First-principles data

According to r2SCAN+rVV10, TiCoZnSb$_{2}$ [Pm] has an E$_{form}$ of -0.38 eV atom⁻¹. At the revTPSS level, Fe$_{3}$Co$_{3}$Be$_{2}$ [P4mm] shows an E$_{form}$ of -0.11 eV atom⁻¹. According to r²SCAN, In$_{2}$WN$_{4}$ [Pnma] has an E$_{form}$ of -0.12 eV atom⁻¹. According to r²SCAN, B2 Mg2 Rh5 Zn1 [P4/mbm, #127] has an E$_{form}$ of -0.63 eV atom⁻¹. According to r2SCAN+rVV10, Ni$_{2}$H(OH) [P$\bar{3}$m1] has an E$_{form}$ of -0.42 eV atom⁻¹. According to r²SCAN, Zn$_{3}$CoTaN$_{4}$ [P2$_{1}$/c] has an E$_{form}$ of -0.39 eV atom⁻¹. According to r2SCAN+rVV10, ZnSn$_{2}$Sb$_{2}$ [C2/m] has an E$_{form}$ of 0.00 eV atom⁻¹. According to r2SCAN+rVV10, In$_{2}$Ge$_{2}$Te$_{5}$ [P$\bar{3}$m1] has an E$_{form}$ of -0.21 eV atom⁻¹. According to r2SCAN+rVV10, Sc$_{2}$ZrSiP$_{2}$S$_{12}$ [P$\bar{1}$] has an E$_{form}$ of -1.14 eV atom⁻¹. At the r²SCAN level, V$_{5}$Mn$_{2}$Zn$_{3}$ [C2/m] (spin-unpolarized) shows an E$_{form}$ of 0.09 eV atom⁻¹. According to r2SCAN+U+rVV10, Pb$_{4}$Fe$_{3}$ScO$_{4}$(BO$_{3}$)$_{4}$ [P$\bar{1}$] has an E$_{form}$ of -2.17 eV atom⁻¹. According to r²SCAN, Sr$_{2}$HfO$_{3}$ [Immm] has an E$_{form}$ of -2.93 eV atom⁻¹. According to r2SCAN+rVV10, FeIn2Te4 [Cm] has an E$_{form}$ of -0.27 eV atom⁻¹. At the r²SCAN level, Na5Ni5Al8O24 [Amm2] shows an E$_{form}$ of -2.19 eV atom⁻¹. According to r²SCAN, TiGeRuO6 [P21] has an E$_{form}$ of -2.10 eV atom⁻¹. According to r2SCAN+rVV10, ZnSnWSe$_{5}$ [C2] has an E$_{form}$ of -0.54 eV atom⁻¹. According to r²SCAN, Mg$_{2}$MnNi$_{4}$Sn [I4/mmm] has an E$_{form}$ of -0.17 eV atom⁻¹. According to r²SCAN, ZnZrN$_{2}$ [I4$_{1}$/amd] has an E$_{form}$ of -1.05 eV atom⁻¹. According to r²SCAN, ZrIn [P4/mmm] has an E$_{form}$ of -0.43 eV atom⁻¹. According to r²SCAN, Mn$_{2}$Nb$_{5}$O$_{4}$ [I4/mmm] has an E$_{form}$ of -1.57 eV atom⁻¹. According to r2SCAN+U, CuTi$_{2}$MoO$_{6}$ [P$\bar{1}$] has an E$_{form}$ of -2.35 eV atom⁻¹. According to r²SCAN, Fe [P63/mmc] has an E$_{form}$ of 0.13 eV atom⁻¹. According to r2SCAN+U, Mo$_{19}$O$_{48}$ [P2] has an E$_{form}$ of -1.92 eV atom⁻¹. At the r2SCAN+rVV10 level, BiScO$_{2}$ [Pmmn] shows an E$_{form}$ of -2.54 eV atom⁻¹.